DFT (r2SCAN) gives trigonal Hf<sub>3</sub>Co<sub>2</sub>NiSi<sub>3</sub>(11-20) [P3m1, #156] (7.9-Å-thick slab) a mean density of states in a window of roughly ±0.2 eV centred on E<sub>F</sub> of 0.532 states/eV per atom.

DFT (r2SCAN) predicts that trigonal Sc<sub>2</sub>ZrN<sub>3</sub>(10-10) [P-3m1, #164] (13.8-Å-thick slab) has a mean density of states in a window of roughly ±0.2 eV centred on E<sub>F</sub> of 0.169 states/eV per atom.

DFT (LDA) predicts that the (110) surface of RuIr [I41/amd] (5.4 Å film) has a mean density of states in a window of roughly ±0.2 eV centred on E<sub>F</sub> of 1.230 states/eV per atom.

vdW-DF-cx gives monoclinic Bi<sub>3</sub>SbTe<sub>2</sub>(010) [C2/c, #15] (20.9-Å-thick slab) a mean density of states in a window of roughly ±0.2 eV centred on E<sub>F</sub> of 0.527 states/eV per atom.

r²SCAN+SOC gives monoclinic Zr<sub>2</sub>PtGe [P2<sub>1</sub>/m, #11] a mean density of states in a window of roughly ±0.2 eV centred on E<sub>F</sub> of 0.678 states/eV per atom.

OFR2 gives a nanosheet of HfTaS2Se2 [Cm, no. 8] (1 layer) a mean density of states in a window of roughly ±0.2 eV centred on E<sub>F</sub> of 0.388 states/eV per atom.

DFT (LDA) gives tetragonal AgCu<sub>9</sub> [P4/mmm, #123] a mean density of states in a window of roughly ±0.2 eV centred on E<sub>F</sub> of 0.289 states/eV per atom.

hybrid DFT (HSE06) predicts that WRhNi6 [I4/mmm] has a mean density of states in a window of roughly ±0.2 eV centred on E<sub>F</sub> of 0.357 states/eV per atom, a spin polarisation of the electronic states near the Fermi level of -13.11 % and a largest single-site spin moment (m<sub>max</sub>) of 0.962 Bohr magnetons.